Simulation summary

## GaKSb4 in Pnma, #62, point defect Si_Ga, site fraction 1/8
SevenNet-l3i5 (machine-learned potential) results
substitution energy E_sub: 0.6 eV

## Hg4S3Se in P3m1, #156, point defect Cl_Se (site 2 of 2), site fraction 1/6
SevenNet-0 (machine-learned potential) results
substitution energy E_sub: -0.9 eV

## Al3WHf2 in R-3m, #166, point defect Si_Al, site fraction 1/12
HSE06 results
substitution energy E_sub: -0.2 eV

## Al6Ru in Cmcm, #63, point defect Hg_Al (site 3 of 3), site fraction 1/24
PET-OMAD-S (machine-learned potential) results
substitution energy E_sub: 0.7 eV

## LuSbI6 in C2, #5, point defect Br_I (site 3 of 3), site fraction 1/24
OFR2 results
remark: doubtful: it includes the strain energy of another functional's geometry
substitution energy E_sub: -0.5 eV

## GaTa2C MAX phase, point defect Re_Ta, site fraction 1/16
HSE06 results
substitution energy E_sub: 1.9 eV

## InCu2Pd in P4/mmm, #123, point defect Co_Cu, site fraction 1/16
HSE06 results
substitution energy E_sub: 0.1 eV

## Cu3Au-type InPt3, point defect Mo_In, site fraction 1/8
r2SCAN+SOC results
substitution energy E_sub: 0.0 eV

## Sn6Ru4Ca in I-42m, #121, point defect Bi_Sn (site 1 of 2), site fraction 1/18
HSE06 results
substitution energy E_sub: 0.2 eV

## Y4O in Pm-3m, Lu substituting for Y (12-fold site), 1 in 32
PET-MAD-S 1.6 (machine-learned potential) results
substitution energy E_sub: -0.1 eV

## CrMn4O8 in C2/m, #12, point defect Ni_Mn (site 2 of 3), site fraction 1/8
r2SCAN+rVV10 results
remark: not the ground state
substitution energy E_sub: 1.9 eV

## Al10Cu2Pt3 in I4/mmm, #139, point defect Zn_Cu, site fraction 1/4
r2SCAN results
substitution energy E_sub: 0.5 eV